LAK run on TaWMoN3 (R3) finished: density of electronic states g(E) within roughly 0.2 eV on either side of the Fermi level = 0.499 states/eV per atom